DFT results

wurtzite InSb (P6₃mc), [0001], [11-20] shear strain component = +0.75%; PBE+D3(BJ); lowest zone-center optical phonon frequency (negative if imaginary): 20.73 cm^-1
RbBr₂Cl (P4/mmm); PET-MAD-S 1.6 (machine-learned potential); lowest zone-center optical phonon frequency (negative if imaginary): -25.55 cm^-1
Ca₂OF₂ (Cmmm); DFT (PBEsol); lowest zone-center optical phonon frequency (negative if imaginary): 45.53 cm^-1
HfTaC2 (Pm); PET-MAD-S 1.6 (machine-learned potential); lowest zone-center optical phonon frequency (negative if imaginary): 91.72 cm^-1